Computed values

r²SCAN predicts that Ti2Ni2Rh2GaAl (space group P-4m2) has an ε1 at 633 nm of 11 and an imaginary relative permittivity (2nk) at 633 nm of 22.
r²SCAN predicts that BaIrP (space group P2₁3, No. 198) has an ε1 at 633 nm of 10 and an imaginary relative permittivity (2nk) at 633 nm of 9.8.
r²SCAN predicts that Ca₃Ag₃In₈ (space group Immm, No. 71) has an ε1 at 633 nm of -5.7 and an imaginary relative permittivity (2nk) at 633 nm of 28.
r²SCAN gives Sc₂GaAs (space group Cmcm, No. 63) an ε1 at 633 nm of 7.1 and an imaginary relative permittivity (2nk) at 633 nm of 18.